r2SCAN+rVV10 run on bare NiSi(010), in the setting Pnma, whose b is the shortest axis, surface Ni atom (bonded to 6 Si, and to Hf of the adsorbate; 1.3 Å below the adsorbate-free surface's top heavy atom; one of 2 alike) beside reacted HfI4 (split into HfI2 (on Ni and Si), I (on Ni) and I (on Si)), coverage 0.89 per nm² (remark: the thin slab distorts; the surface is metastable, as it has a lower form; other products may be lower) finished: smallest bonded Ni–Si distance = 2.33 Å, longest Ni–Si bond = 2.49 Å, Ni(surface)-Hf(adsorbate) bond distance = 3.06 Å